Compound & Space group & Method & Lattice parameter a [Å] & c-axis lattice parameter [Å] & Density [g cm⁻³] & Average nearest-neighbour interatomic distance [Å] \\
\hline
BaCu$_{2}$PBr & I4mm & GGA-PBE & 4.146 & 14.45 & 5.017 & 2.705 \\